Calculated properties

SrPb₃S₄ in R-3m, No. 166 by r2SCAN → ρ 6.44 g cm⁻³, E_hull (compound itself excluded from the hull) 13 meV/atom, cohesion energy 3.87 eV per atom
LaPdSiH in Imm2, No. 44, without spin polarization by r2SCAN → atomic volume 17.5 Å³/atom